DFT results

| compound | space group | case | theory | remark | result |
|---|---|---|---|---|---|
| Al2WO6 | P42/mnm | holes | HSE06 + spin-orbit coupling | - | Seebeck coefficient at 900 K and a carrier concentration of 1e+18 cm⁻³ 698 μV/K; Seebeck coefficient at 900 K and a carrier concentration of 1e+19 cm⁻³ 500 μV/K; Seebeck coefficient at 900 K and a carrier concentration of 1e+20 cm⁻³ 304 μV/K; Seebeck coefficient at 900 K and a carrier concentration of 1e+21 cm⁻³ 127 μV/K |
| gallium monoarsenide | P42/mnm | electron transport | r2SCAN + spin-orbit coupling | The undoped crystal's own electrons and holes change the coefficient by 10 μV/K or more up to 10¹⁸ per cm³ at 900 K, and the second set's often at heavier doping and lower temperature too. Those values hang on the gap, and on giving electrons and holes the same relaxation time. r2SCAN usually makes a gap too narrow. HSE06 gives these bands a gap of 1.24 eV | Seebeck coefficient at 900 K and a carrier concentration of 1e+18 cm⁻³ -528 μV/K; Seebeck coefficient at 900 K and a carrier concentration of 1e+19 cm⁻³ -346 μV/K; Seebeck coefficient at 900 K and a carrier concentration of 1e+20 cm⁻³ -179 μV/K; Seebeck coefficient at 900 K and a carrier concentration of 1e+21 cm⁻³ -100 μV/K |
| Mg3SeS2 | Immm | electron transport | HSE06 + spin-orbit coupling | - | Seebeck coefficient at 900 K and a carrier concentration of 1e+18 cm⁻³ -590 μV/K; Seebeck coefficient at 900 K and a carrier concentration of 1e+19 cm⁻³ -392 μV/K; Seebeck coefficient at 900 K and a carrier concentration of 1e+20 cm⁻³ -204 μV/K; Seebeck coefficient at 900 K and a carrier concentration of 1e+21 cm⁻³ -65 μV/K |
| NH6PO4 | I-42d | holes | HSE06 + spin-orbit coupling | The holes are so heavy that they may hop rather than move in bands, which the calculation assumes | Seebeck coefficient at 900 K and a carrier concentration of 1e+18 cm⁻³ 878 μV/K; Seebeck coefficient at 900 K and a carrier concentration of 1e+19 cm⁻³ 679 μV/K; Seebeck coefficient at 900 K and a carrier concentration of 1e+20 cm⁻³ 481 μV/K; Seebeck coefficient at 900 K and a carrier concentration of 1e+21 cm⁻³ 281 μV/K |
| aluminium orthovanadate | C2/m | p-type conduction | r2SCAN + spin-orbit coupling | - | Seebeck coefficient at 900 K and a carrier concentration of 1e+18 cm⁻³ 875 μV/K; Seebeck coefficient at 900 K and a carrier concentration of 1e+19 cm⁻³ 677 μV/K; Seebeck coefficient at 900 K and a carrier concentration of 1e+20 cm⁻³ 479 μV/K; Seebeck coefficient at 900 K and a carrier concentration of 1e+21 cm⁻³ 281 μV/K |
| CoSi3P3 | P21 | electrons | r2SCAN + spin-orbit coupling | - | Seebeck coefficient at 900 K and a carrier concentration of 1e+18 cm⁻³ -761 μV/K; Seebeck coefficient at 900 K and a carrier concentration of 1e+19 cm⁻³ -568 μV/K; Seebeck coefficient at 900 K and a carrier concentration of 1e+20 cm⁻³ -370 μV/K; Seebeck coefficient at 900 K and a carrier concentration of 1e+21 cm⁻³ -175 μV/K |
| Mg6ZrO8 | Fm-3m | electrons | r2SCAN + spin-orbit coupling | - | Seebeck coefficient at 900 K and a carrier concentration of 1e+18 cm⁻³ -583 μV/K; Seebeck coefficient at 900 K and a carrier concentration of 1e+19 cm⁻³ -389 μV/K; Seebeck coefficient at 900 K and a carrier concentration of 1e+20 cm⁻³ -224 μV/K; Seebeck coefficient at 900 K and a carrier concentration of 1e+21 cm⁻³ -158 μV/K |
| LaMoN3 | C2/c | electron transport | r2SCAN + spin-orbit coupling | - | Seebeck coefficient at 900 K and a carrier concentration of 1e+18 cm⁻³ -794 μV/K; Seebeck coefficient at 900 K and a carrier concentration of 1e+19 cm⁻³ -596 μV/K; Seebeck coefficient at 900 K and a carrier concentration of 1e+20 cm⁻³ -397 μV/K; Seebeck coefficient at 900 K and a carrier concentration of 1e+21 cm⁻³ -201 μV/K |
| Na3BO3 | P21/c | holes | r2SCAN + spin-orbit coupling | The holes are so heavy that they may hop rather than move in bands, which the calculation assumes | Seebeck coefficient at 900 K and a carrier concentration of 1e+18 cm⁻³ 861 μV/K; Seebeck coefficient at 900 K and a carrier concentration of 1e+19 cm⁻³ 662 μV/K; Seebeck coefficient at 900 K and a carrier concentration of 1e+20 cm⁻³ 464 μV/K; Seebeck coefficient at 900 K and a carrier concentration of 1e+21 cm⁻³ 265 μV/K |
| BaCuSeF | P4/nmm | electron transport | HSE06 + spin-orbit coupling | - | Seebeck coefficient at 900 K and a carrier concentration of 1e+18 cm⁻³ -561 μV/K; Seebeck coefficient at 900 K and a carrier concentration of 1e+19 cm⁻³ -364 μV/K; Seebeck coefficient at 900 K and a carrier concentration of 1e+20 cm⁻³ -184 μV/K; Seebeck coefficient at 900 K and a carrier concentration of 1e+21 cm⁻³ -74 μV/K |
| calcium dioxide | C2/c | electron transport | HSE06 + spin-orbit coupling | - | Seebeck coefficient at 900 K and a carrier concentration of 1e+18 cm⁻³ -846 μV/K; Seebeck coefficient at 900 K and a carrier concentration of 1e+19 cm⁻³ -647 μV/K; Seebeck coefficient at 900 K and a carrier concentration of 1e+20 cm⁻³ -449 μV/K; Seebeck coefficient at 900 K and a carrier concentration of 1e+21 cm⁻³ -249 μV/K |
| SrCaB5O9Cl·H2O | P1 | holes | r2SCAN + spin-orbit coupling | - | Seebeck coefficient at 900 K and a carrier concentration of 1e+18 cm⁻³ 784 μV/K; Seebeck coefficient at 900 K and a carrier concentration of 1e+19 cm⁻³ 585 μV/K; Seebeck coefficient at 900 K and a carrier concentration of 1e+20 cm⁻³ 387 μV/K; Seebeck coefficient at 900 K and a carrier concentration of 1e+21 cm⁻³ 186 μV/K |
| NdCdGa | P-62m | p-type conduction | HSE06 hybrid DFT | - | Seebeck coefficient at 900 K and a carrier concentration of 1e+18 cm⁻³ -25 μV/K; Seebeck coefficient at 900 K and a carrier concentration of 1e+19 cm⁻³ -24 μV/K; Seebeck coefficient at 900 K and a carrier concentration of 1e+20 cm⁻³ -21 μV/K; Seebeck coefficient at 900 K and a carrier concentration of 1e+21 cm⁻³ 32 μV/K |
| BiRe2O6 | C2/c | holes | r2SCAN + spin-orbit coupling | The undoped crystal's own electrons and holes change the coefficient by 10 μV/K or more up to 10²¹ per cm³ at 300 K, up to 10²¹ at 600 K and up to 10²¹ at 900 K, and the second set's often at heavier doping and lower temperature too. Those values, of which some even have their sign reversed, hang on the overlap, and on giving electrons and holes the same relaxation time. r2SCAN can close a real gap. HSE06 gives these bands no gap | Seebeck coefficient at 900 K and a carrier concentration of 1e+18 cm⁻³ -11 μV/K; Seebeck coefficient at 900 K and a carrier concentration of 1e+19 cm⁻³ -11 μV/K; Seebeck coefficient at 900 K and a carrier concentration of 1e+20 cm⁻³ -12 μV/K; Seebeck coefficient at 900 K and a carrier concentration of 1e+21 cm⁻³ -18 μV/K |
| Ca2Ge3O8 | C2/m | electron transport | r2SCAN + spin-orbit coupling | - | Seebeck coefficient at 900 K and a carrier concentration of 1e+18 cm⁻³ -519 μV/K; Seebeck coefficient at 900 K and a carrier concentration of 1e+19 cm⁻³ -323 μV/K; Seebeck coefficient at 900 K and a carrier concentration of 1e+20 cm⁻³ -144 μV/K |
| LaYCu2O2Se2 | P4mm | electron transport | HSE06 + spin-orbit coupling | - | Seebeck coefficient at 900 K and a carrier concentration of 1e+18 cm⁻³ -515 μV/K; Seebeck coefficient at 900 K and a carrier concentration of 1e+19 cm⁻³ -322 μV/K; Seebeck coefficient at 900 K and a carrier concentration of 1e+20 cm⁻³ -161 μV/K; Seebeck coefficient at 900 K and a carrier concentration of 1e+21 cm⁻³ -100 μV/K |
| strontium orthovanadate | R-3m | electron transport | r2SCAN + spin-orbit coupling | - | Seebeck coefficient at 900 K and a carrier concentration of 1e+18 cm⁻³ -810 μV/K; Seebeck coefficient at 900 K and a carrier concentration of 1e+19 cm⁻³ -612 μV/K; Seebeck coefficient at 900 K and a carrier concentration of 1e+20 cm⁻³ -414 μV/K; Seebeck coefficient at 900 K and a carrier concentration of 1e+21 cm⁻³ -217 μV/K |
| strontium trisulfide | P-421m | electron transport | HSE06 + spin-orbit coupling | - | Seebeck coefficient at 900 K and a carrier concentration of 1e+18 cm⁻³ -705 μV/K; Seebeck coefficient at 900 K and a carrier concentration of 1e+19 cm⁻³ -507 μV/K; Seebeck coefficient at 900 K and a carrier concentration of 1e+20 cm⁻³ -315 μV/K; Seebeck coefficient at 900 K and a carrier concentration of 1e+21 cm⁻³ -152 μV/K |
| Ba2H3Br | P-3m1 | electrons | HSE06 + spin-orbit coupling | - | Seebeck coefficient at 900 K and a carrier concentration of 1e+18 cm⁻³ -690 μV/K; Seebeck coefficient at 900 K and a carrier concentration of 1e+19 cm⁻³ -492 μV/K; Seebeck coefficient at 900 K and a carrier concentration of 1e+20 cm⁻³ -299 μV/K; Seebeck coefficient at 900 K and a carrier concentration of 1e+21 cm⁻³ -140 μV/K |
| Ba3YB9O18 | P63/m | p-type conduction | HSE06 + spin-orbit coupling | The holes are so heavy that they may hop rather than move in bands, which the calculation assumes | Seebeck coefficient at 900 K and a carrier concentration of 1e+18 cm⁻³ 779 μV/K; Seebeck coefficient at 900 K and a carrier concentration of 1e+19 cm⁻³ 580 μV/K; Seebeck coefficient at 900 K and a carrier concentration of 1e+20 cm⁻³ 382 μV/K; Seebeck coefficient at 900 K and a carrier concentration of 1e+21 cm⁻³ 181 μV/K |
| Dion–Jacobson RbNdTa2O7 | P4/mmm | p-type conduction | r2SCAN + spin-orbit coupling | - | Seebeck coefficient at 900 K and a carrier concentration of 1e+18 cm⁻³ 827 μV/K; Seebeck coefficient at 900 K and a carrier concentration of 1e+19 cm⁻³ 629 μV/K; Seebeck coefficient at 900 K and a carrier concentration of 1e+20 cm⁻³ 431 μV/K; Seebeck coefficient at 900 K and a carrier concentration of 1e+21 cm⁻³ 237 μV/K |
| spinel magnesium orthogermanate | - | electron transport | HSE06 + spin-orbit coupling | - | Seebeck coefficient at 900 K and a carrier concentration of 1e+18 cm⁻³ -501 μV/K; Seebeck coefficient at 900 K and a carrier concentration of 1e+19 cm⁻³ -306 μV/K; Seebeck coefficient at 900 K and a carrier concentration of 1e+20 cm⁻³ -131 μV/K |
| HgZn2Se3 | Cc | p-type conduction | r2SCAN + spin-orbit coupling | The undoped crystal's own electrons and holes change the coefficient by 10 μV/K or more up to 10¹⁸ per cm³ at 900 K, and the second set's often at heavier doping and lower temperature too. Those values hang on the gap, and on giving electrons and holes the same relaxation time. r2SCAN usually makes a gap too narrow. HSE06 gives these bands a gap of 1.32 eV | Seebeck coefficient at 900 K and a carrier concentration of 1e+18 cm⁻³ 511 μV/K; Seebeck coefficient at 900 K and a carrier concentration of 1e+19 cm⁻³ 472 μV/K; Seebeck coefficient at 900 K and a carrier concentration of 1e+20 cm⁻³ 282 μV/K; Seebeck coefficient at 900 K and a carrier concentration of 1e+21 cm⁻³ 126 μV/K |
| Pd2Sb | Cmc21 | electron transport | r2SCAN + spin-orbit coupling | The undoped crystal's own electrons and holes change the coefficient by 10 μV/K or more up to 10²¹ per cm³ at 300 K, up to 10²¹ at 600 K and up to 10²¹ at 900 K, and the second set's often at heavier doping and lower temperature too. Those values, of which some even have their sign reversed, hang on the overlap, and on giving electrons and holes the same relaxation time. HSE06 gives these bands no gap | Seebeck coefficient at 900 K and a carrier concentration of 1e+18 cm⁻³ 7 μV/K; Seebeck coefficient at 900 K and a carrier concentration of 1e+19 cm⁻³ 7 μV/K; Seebeck coefficient at 900 K and a carrier concentration of 1e+20 cm⁻³ 7 μV/K; Seebeck coefficient at 900 K and a carrier concentration of 1e+21 cm⁻³ 4 μV/K |
| monoclinic sodium metathioantimonite | - | electron transport | HSE06 + spin-orbit coupling | - | Seebeck coefficient at 900 K and a carrier concentration of 1e+18 cm⁻³ -707 μV/K; Seebeck coefficient at 900 K and a carrier concentration of 1e+19 cm⁻³ -509 μV/K; Seebeck coefficient at 900 K and a carrier concentration of 1e+20 cm⁻³ -313 μV/K; Seebeck coefficient at 900 K and a carrier concentration of 1e+21 cm⁻³ -127 μV/K |
| zirconium(I) bromide | R-3m | p-type conduction | r2SCAN + spin-orbit coupling | The undoped crystal's own electrons and holes change the coefficient by 10 μV/K or more up to 10²⁰ per cm³ at 300 K, up to 10²⁰ at 600 K and up to 10²⁰ at 900 K, and the second set's often at heavier doping and lower temperature too. Those values, of which some even have their sign reversed, hang on the gap, and on giving electrons and holes the same relaxation time. r2SCAN usually makes a gap too narrow. HSE06 gives these bands a gap of 0.14 eV | Seebeck coefficient at 900 K and a carrier concentration of 1e+18 cm⁻³ -20 μV/K; Seebeck coefficient at 900 K and a carrier concentration of 1e+19 cm⁻³ -18 μV/K; Seebeck coefficient at 900 K and a carrier concentration of 1e+20 cm⁻³ -3 μV/K; Seebeck coefficient at 900 K and a carrier concentration of 1e+21 cm⁻³ 42 μV/K |
| SrAuScTe3 | P21/m | p-type conduction | r2SCAN + spin-orbit coupling | The undoped crystal's own electrons and holes change the coefficient by 10 μV/K or more up to 10¹⁹ per cm³ at 600 K and up to 10¹⁹ at 900 K, and the second set's often at heavier doping and lower temperature too. Those values hang on the gap, and on giving electrons and holes the same relaxation time. r2SCAN usually makes a gap too narrow. HSE06 gives these bands a gap of 0.57 eV | Seebeck coefficient at 900 K and a carrier concentration of 1e+18 cm⁻³ 26 μV/K; Seebeck coefficient at 900 K and a carrier concentration of 1e+19 cm⁻³ 110 μV/K; Seebeck coefficient at 900 K and a carrier concentration of 1e+20 cm⁻³ 162 μV/K; Seebeck coefficient at 900 K and a carrier concentration of 1e+21 cm⁻³ 62 μV/K |
| diantimony trisulfide | P-1 | p-type conduction | r2SCAN + spin-orbit coupling | - | Seebeck coefficient at 900 K and a carrier concentration of 1e+18 cm⁻³ 708 μV/K; Seebeck coefficient at 900 K and a carrier concentration of 1e+19 cm⁻³ 510 μV/K; Seebeck coefficient at 900 K and a carrier concentration of 1e+20 cm⁻³ 314 μV/K; Seebeck coefficient at 900 K and a carrier concentration of 1e+21 cm⁻³ 132 μV/K |
| Cd2Si2As3P | C2 | p-type conduction | HSE06 + spin-orbit coupling | - | Seebeck coefficient at 900 K and a carrier concentration of 1e+18 cm⁻³ 655 μV/K; Seebeck coefficient at 900 K and a carrier concentration of 1e+19 cm⁻³ 460 μV/K; Seebeck coefficient at 900 K and a carrier concentration of 1e+20 cm⁻³ 280 μV/K; Seebeck coefficient at 900 K and a carrier concentration of 1e+21 cm⁻³ 139 μV/K |
| Na2HPO3 | P21/c | holes | HSE06 + spin-orbit coupling | The holes are so heavy that they may hop rather than move in bands, which the calculation assumes | Seebeck coefficient at 900 K and a carrier concentration of 1e+18 cm⁻³ 860 μV/K; Seebeck coefficient at 900 K and a carrier concentration of 1e+19 cm⁻³ 662 μV/K; Seebeck coefficient at 900 K and a carrier concentration of 1e+20 cm⁻³ 464 μV/K; Seebeck coefficient at 900 K and a carrier concentration of 1e+21 cm⁻³ 266 μV/K |
| CuGa2AsTe2 | I-4m2 | holes | HSE06 + spin-orbit coupling | - | Seebeck coefficient at 900 K and a carrier concentration of 1e+18 cm⁻³ 482 μV/K; Seebeck coefficient at 900 K and a carrier concentration of 1e+19 cm⁻³ 397 μV/K; Seebeck coefficient at 900 K and a carrier concentration of 1e+20 cm⁻³ 220 μV/K; Seebeck coefficient at 900 K and a carrier concentration of 1e+21 cm⁻³ 97 μV/K |
| NbO2I | Pnma | p-type conduction | HSE06 + spin-orbit coupling | - | Seebeck coefficient at 900 K and a carrier concentration of 1e+18 cm⁻³ 731 μV/K; Seebeck coefficient at 900 K and a carrier concentration of 1e+19 cm⁻³ 533 μV/K; Seebeck coefficient at 900 K and a carrier concentration of 1e+20 cm⁻³ 336 μV/K; Seebeck coefficient at 900 K and a carrier concentration of 1e+21 cm⁻³ 149 μV/K |